Calculated properties

Formula & System & Theory & Remark & log10 of the per-bond transition state theory rate in s⁻¹ at 80 °C in pure H2O & log10 of the per-bond transition state theory rate in s⁻¹ at 160 °C in pure H2O \\
\hline
the aqueous cleavage of the Si-C bond of SiF3-CH2Cl (a cluster model of a low-k film, as made or after a plasma) by water & 3 further explicit waters, in pure water, associative path & LC-ωPBE-D3(BJ)/SMD//B3LYP-D4 & this method missed its lab check; the change with temperature is unreliable & -9.0 & -6.4 \\